Simulation summary

| Formula | Space group | Theory | Remark | Highest-frequency Γ mode without LO–TO splitting [cm^-1] |
|---|---|---|---|---|
| monoclinic platinum thallium selenide (PtTlSe) | No. 12 | DFT-PBEsol | without LO-TO splitting | 224 |